| Compound | System | Method | Remark | Total copper spin population [electrons] | Total lanthanum spin population [electrons] | Total oxygen spin population [electrons] |
|---|---|---|---|---|---|---|
| A-La2O3 | copper on the lanthanum site (CuLa), +1 charge state, S = 1/2, symmetry close to C1 | DD-PBE0 on HSE06 geometries | a lower, rearranged state exists | 0.00 | -0.01 | 1.01 |